Simulation summary

FeSSe (space group Pmn2₁, orthorhombic) was studied in r²SCAN, where its elastic modulus c44 equals 129 GPa, its elastic modulus c55 equals 127 GPa and its elastic modulus c66 equals 90.3 GPa.
AsCNaO₇V (space group P2₁, monoclinic) was studied in r²SCAN+U, where its NN C–O separation equals 1.22 angstrom, its NN As–O separation equals 1.67 angstrom, its NN V–O separation equals 1.78 angstrom and its NN Na–O separation equals 2.29 angstrom.
ordered PdSn₀.₅Ge₀.₅ (space group Pmc2₁, orthorhombic) was studied in r²SCAN, where its CIE L* equals 82, its a* coordinate in CIELAB color space equals -1, its CIELAB yellow-blue coordinate b* equals 1 and its CIE 1976 a,b chroma equals 2.
Within r²SCAN, Eu₂Ge₃Li (space group Pnnm, orthorhombic) is found to have an ε″ (interband, 0.5 eV) of 26, an ε″ (interband, 0.75 eV) of 16, an ε″ (interband, 1 eV) of 14, an ε″ (interband, 1.25 eV) of 13, an ε″ (interband, 1.5 eV) of 12 and an ε″ (interband, 2 eV) of 12.